{"formula": "NH₄AgMoSe₄", "sg": "#1", "xc": "r2SCAN + spin-orbit coupling", "spin-orbit-induced spin splitting in the valence band [meV]": 37, "linear spin-splitting coefficient for holes [eV Å]": 0.27, "conduction-band spin splitting [meV]": 2, "SOC-induced spin-splitting parameter α (conduction band) [eV Å]": 0.07}
{"formula": "Ti₃V₂Ga₃", "sg": "#71", "xc": "r²SCAN", "Ti 3d partial density of states at the Fermi level per eV per Ti atom": 0.72, "V 3d partial density of states at the Fermi level per eV per V atom": 0.68, "Ga 4s partial density of states at the Fermi level per eV per Ga atom": 0.008, "Ga 4p partial density of states at the Fermi level per eV per Ga atom": 0.11}
{"formula": "BaCo2(P2O7)2", "sg": "P-1", "xc": "HSE", "theoretical smallest direct band-gap energy Eg,dir [eV]": 2.96}
{"formula": "CsAmI₃", "sg": "#63", "xc": "r2SCAN+rVV10", "hole effective mass along a [m0]": 2.7, "c-axis hole effective mass [m0]": 4.7, "b-axis hole mass mh,b [m0]": 27}
{"formula": "YAuGeS₃", "sg": "#63", "xc": "r²SCAN", "V/N [Å³/atom]": 22.8}
{"formula": "RbTl₂TmI₆", "sg": "#146", "xc": "r2SCAN+rVV10 shifted to the HSE06 gap", "ordinary-ray index of refraction at a wavelength of 589 nm": 2.15, "nc(589 nm)": 2.09}
{"formula": "PuSb", "sg": "#123", "xc": "r2SCAN+rVV10", "barycentre of the filled part of the Sb 5p band referenced to the Fermi energy [eV]": -2.43}
{"formula": "MgZnTi₂O₆", "sg": "#15", "xc": "r²SCAN", "hull distance [meV/atom]": 102, "cohesive energy per atom [eV atom⁻¹]": 5.81, "ρ_calc [g/cc]": 4.05}
{"formula": "Ca5Nb4O15", "sg": "P-3m1", "xc": "GW (G0W0 from r2SCAN)", "theoretical E_gap [eV]": 4.48}
{"formula": "Zr₂RuAg", "sg": "#123", "xc": "r²SCAN", "free-carrier plasma energy without interband screening [eV]": 4.54, "minimum principal-axis bare plasma energy ħω_p,min [eV]": 3.71, "lowest-energy plasmon [eV]": 12.50, "LSPR quality factor −ε′/ε″ (λ = 633 nm)": 0.14, "solar absorptance at zero transmittance [%]": 42, "T_lum (film thickness 10 nm) [%]": 29}
{"formula": "Sc₂ReB₆", "sg": "#55", "xc": "r²SCAN", "Sc 3d partial density of states at the Fermi level per eV per Sc atom": 0.18, "Re 5d partial density of states at the Fermi level per eV per Re atom": 0.92, "B 2p partial density of states at the Fermi level per eV per B atom": 0.091}
{"formula": "CH₁₄CoN₁₁O₇", "sg": "#109", "xc": "r2SCAN+rVV10", "2p orbital population per N atom (occupied states)": 3.4, "nitrogen 2p band centre (filled states only, valence band top at zero) [eV]": -5.31, "1s orbital population per H atom (occupied states)": 0.4, "hydrogen 1s band centre (filled states only, valence band top at zero) [eV]": -6.67}
{"formula": "LaCe3O4", "sg": "Pm-3m", "xc": "r2SCAN+U", "shortest Ce–O distance [Å]": 2.54, "shortest La–O distance [Å]": 2.54}
{"formula": "LaSn", "sg": "#65", "xc": "r²SCAN", "plasma frequency [eV]": 3.35, "RMS Fermi velocity [×10⁵ m/s]": 4.95, "ρλ [×10⁻¹⁶ Ω m²]": 23.4, "lowest plasma frequency ωp [eV]": 3.06, "ħω_p (max) [eV]": 3.56, "product of resistivity and electron mean free path along the most favourable axis [×10⁻¹⁶ Ω m²]": 21.2}
{"formula": "MnTe6O13", "sg": "R-3", "xc": "r2SCAN+U", "c-axis hole effective mass [m0]": 21}
{"formula": "MnCoAlB₂", "sg": "#38", "xc": "r²SCAN", "DOS(EF) [per eV per atom]": 0.46}